Calculated properties

PBEsol+U run on trigonal titania (P3₂21) finished: electron effective mass = 1.28 m_e [experimental value: TiO2 (anatase, I41/amd): electron mass = 1 m_e (approximate)]